Simulation summary

Br adatom on clean Mo(110), coverage 0.89 per nm²
functional: rev-vdW-DF2
shortest bond length between an Br atom of the adsorbate and an Mo atom of the surface: 2.65 Å